Simulation summary

At the MACE-MPA-0 (machine-learned potential) level, ordered Hf0.5Ti0.5TaO4 (#139) (remark: doubtful: the cell and its end members may not have kept one structure) shows a ΔE_mix vs. P4/mmm HfTaO4 and P4/mmm TiTaO4 of -10.99 meV/atom.